dimerized Si(100) (2×1) with a monolayer of F, one on each dimer atom, reacted CF2 (inserted into a surface Si-Si bond), coverage 0.85 × 10¹⁴ cm⁻²
functional: r2SCAN on r2SCAN+rVV10 geometries
remark: other products may be lower
shift of the vacuum level by the adsorbate (relative to the adsorbate-free surface): 0.15 eV